Calculated properties

amorphous SiO$_2$ surface with an OH density of 4.1 nm⁻², reaction O-H* + SiH3Me → O-SiH2Me* + H2 (SiH3Me = methylsilane), 1.45 nm² cell
functional: r2SCAN+rVV10
remark: one patch of a glass that a learned potential made; the slab has a lower form
H-H separation at the saddle point (bond formed in the reaction): 1.03 Å
d$_{TS}$(Si–O) of the bond formed in the reaction: 1.84 Å
d$_{TS}$(H–O) of the bond formed in the reaction: 1.43 Å
shorter of the two scissile oxygen–hydrogen bond distances at the transition state: 1.06 Å
longer of the two scissile O–H bond lengths in the TS geometry: 1.18 Å
d$_{TS}$(Si–H) of the bond cleaved in the reaction: 1.72 Å

H-terminated Ge(100)-(2×1), one H per surface dimer atom, reaction Ge-H* + Ge2H6 → Ge-GeH2(GeH3)* + H2, 1.28 nm² cell
functional: r2SCAN+rVV10
H-H separation at the saddle point (bond formed in the reaction): 0.84 Å
Ge-Ge separation at the saddle point (bond formed in the reaction): 3.78 Å
shorter of the two scissile germanium–hydrogen bond distances at the transition state: 2.03 Å
longer of the two scissile Ge–H bond lengths in the TS geometry: 2.15 Å
lower bound on the imaginary frequency of the transition state: 389 cm⁻¹
zero-point energy correction to the transition-state energy relative to the separated reactants: -0.02 eV

H-covered Si$_{0.5}$Ge$_{0.5}$(100)-(2×1) in which both atoms of every dimer carry one H each, reaction Ge-H* + Si2H6 → Ge-SiH2(SiH3)* + H2, 1.22 nm² cell
functional: r2SCAN+rVV10
remark: one random arrangement of the alloy
H-H separation at the saddle point (bond formed in the reaction): 0.81 Å
d$_{TS}$(Si–Ge) of the bond formed in the reaction: 3.65 Å
d$_{TS}$(Ge–H) of the bond cleaved in the reaction: 2.33 Å
d$_{TS}$(Si–H) of the bond cleaved in the reaction: 2.03 Å
lower bound on the imaginary frequency of the transition state: 354 cm⁻¹

(111) face of silicon capped with hydrogen atoms, reaction H* + H* → H2(g) (recombinative desorption) at two neighbouring top atoms (Si-H and Si-H), 1.15 nm² cell
functional: r2SCAN+rVV10
d(H–H) at the TS (bond formed): 0.83 Å
TS bond length of the shorter of the two Si–H bonds that are cleaved: 2.19 Å
transition-state interatomic distance of the Si–H bond broken in the reaction, larger of two values: 2.19 Å
lower bound on the imaginary frequency of the transition state: 484 cm⁻¹